Computed values

## S3 Sm1 Yb1 [Cmcm]
r2SCAN meta-GGA results
sizes of spin moments without the 4f moments of Sm (with spin-orbit coupling, Yb): 0.62 μB